Calculated properties

formula; symmetry; case; functional; remark; result
LaRhIr2B2; Cmmm; -; DFT-r2SCAN; -; "magnitude of the B quadrupole coupling constant 0.171 MHz; frequency of the uppermost B NQR line 0.091 MHz"
AuLa3SiS7; P6_3, no. 173; -; DFT-r2SCAN; -; "electric field gradient Vzz at Au 35.7 ×10²¹ V/m²; asymmetry parameter η of the Au EFG tensor 0.00"
PuCe6O12; R-3, no. 148; -; r²SCAN+U; -; "occupation n_4f per Ce atom 1.0; Ce 4f-band center vs. EF (occupied states) -1.07 eV"
TlRb3O3; P2_1/c, no. 14; hole transport; HSE06 + SOC; The holes are so heavy that they may hop rather than move in bands, which the calculation assumes; largest ratio of power factor to scattering time at 900 K 2.4 ×10¹⁰ W/(m K² s)
cubic InP; F-43m, no. 216; Cr_i; DD-RSH-CAM; further charges may be stable; "E_ZPL (electron capture, initial charge +2) 1.11 eV; Franck–Condon relaxation energy on electron trapping by the +2 charge state 0.20 eV; average phonon energy for electron capture in charge state +2 32 meV; Eem (radiative e⁻ capture, initial charge +2) 0.91 eV; emission FWHM at 300 K for electron capture in charge state +2 0.26 eV"
ScGeSbO6; P4_2nm, no. 102; W_Sb, Δμ at the growth limit of lowest defect ΔHf; r²SCAN with HSE06 band edges; -; formation energy (EF = Eg/2) -0.31 eV
Zr3GeO8 (101) (I-42m)/BeO (11-20) (P6_3mc) heterojunction; -; -; r²SCAN+rVV10 with HSE06 band edges; -; "valence band step from the substrate to the film 0.06 eV; conduction band step from the substrate to the film -3.81 eV"
GaVO4; Pnc2; -; DFT-r2SCAN; -; polaron-renormalized hole effective mass 11 mₑ